amorphous InGaZnO4 of low density (5.24 g/cm³), O atom (bonded to 1 In and 2 Zn at 1.91 to 2.11 Å), defect-free, quenched sample 3; DFT-r2SCAN (remark: such values missed their lab check; a learned potential made the glass); ¹⁷O quadrupolar coupling constant C_Q: 1.90 MHz; asymmetry parameter η of the electric field gradient tensor: 0.29